Task: estimate the transition-state theory on r²SCAN+rVV10 result for tetraisopropoxohafnium adsorbed on a full inhibitor layer of (dimethylamino)trimethylsilane (bound by SiMe3(NMe2) → SiC5H14N* + ½ H2; 1.9 per nm²) on clean (0001) surface of ruthenium (1.57 nm² cell, gas at 10 Pa) (remark: not checked against measurements; with estimated vibrations).
Answer: log10 of the equilibrium fractional coverage of the molecular (non-dissociated) precursor state at 250 °C, ignoring its reactions -8.7

Task: estimate the transition-state theory on rev-vdW-DF2//r²SCAN+rVV10 result for tetrakis(dimethylamido)hafnium adsorbed on a full inhibitor layer of 1-hexyne (bound by BuCCH + OH* → C6H9* + H2O; 5.0 per nm²), less one molecule per cell, on amorphous HfO<sub>2</sub> film surface with an areal OH density of 6.7/nm² (1.19 nm² cell, gas at 10 Pa) (remark: not checked against measurements; one patch of a glass that a learned potential made; with estimated vibrations).
Answer: log10 of the equilibrium fractional coverage of the molecular (non-dissociated) precursor state at 250 °C, ignoring its reactions -9.4

Q: What does transition-state theory on HSE06-D3(BJ)//r²SCAN+rVV10 give for MoO2Cl2 adsorbed on a full inhibitor layer of (dimethylamino)dimethyl(3,3,3-trifluoropropyl)silane (bound by SiMe2(C2H4CF3)(NMe2) + H* → SiC5H10F3* + C2H7N; 1.8 per nm²) on amorphous Al<sub>2</sub>O<sub>3</sub> film surface with an areal OH density of 7.2/nm² (1.11 nm² cell, gas at 10 Pa) (remark: not checked against measurements; one patch of a glass that a learned potential made; the slab has a lower form; with estimated vibrations)?
A: The log10 of the equilibrium fractional coverage of the molecular (non-dissociated) precursor state at 400 °C, ignoring its reactions is -9.6.

Q: What does transition-state theory on HSE06-D3(BJ)//r²SCAN+rVV10 give for Mo(CO)6 adsorbed on OCH<sub>3</sub>-functionalized α-cristobalite SiO<sub>2</sub>(101) (4.9 groups nm⁻²) (1.63 nm² cell, gas at 10 Pa) (remark: not checked against measurements; a lower, reacted state exists)?
A: The log10 of the equilibrium fractional coverage of the molecular (non-dissociated) precursor state at 250 °C, ignoring its reactions is -8.7.